Computed values

formula & space group & method & result & experiment \\
\hline
Sc2Ge2O7 (scandium pyrogermanate) & P2_1/c, monoclinic & r2SCAN & density 4.24 g/cm³; energy above competing phases 26 meV/atom; cohesive energy 5.96 eV/atom & - \\
BiTe (bismuth monotelluride) & P-3m1, trigonal & r²SCAN+rVV10 & density 7.96 g/cm³; energy above competing phases 4 meV/atom; cohesive energy 2.73 eV/atom; states at Fermi level 0.02 per eV per atom & density = 8.16 g/cm³ (tsumoite, hexagonal) \\
Zr3TaC4 & Pm-3m, cubic & r2SCAN & density 8.35 g/cm³; energy above competing phases 26 meV/atom; cohesive energy 7.87 eV/atom; states at Fermi level 0.20 per eV per atom & - \\
ZrGa & I41/amd & r2SCAN & density 6.96 g/cm³; energy above competing phases -53 meV/atom; cohesive energy 4.99 eV/atom; states at Fermi level 0.47 per eV per atom & - \\
Sc3MgIn2 & C2/m, monoclinic & r2SCAN & density 4.81 g/cm³; energy above competing phases 25 meV/atom; cohesive energy 3.52 eV/atom; states at Fermi level 0.68 per eV per atom & - \\
double perovskite Gd2ZnTiO6 & - & r2SCAN & density 7.47 g/cm³; energy above competing phases 18 meV/atom; cohesive energy 6.37 eV/atom & - \\
NiGeTeO6 & P4_2nm, tetragonal & r²SCAN+U & density 6.38 g/cm³; energy above competing phases -5 meV/atom & - \\
Ba2CuScO4 & P4/mmm & r2SCAN & density 5.47 g/cm³; energy above competing phases -41 meV/atom; cohesive energy 5.72 eV/atom & - \\